Computed values

Al6CuNi2Rh3 in C2/m, (0 0 1) slab, film 6.2 angstroms in thickness / PBEsol / E_vac − EF 4.9 eV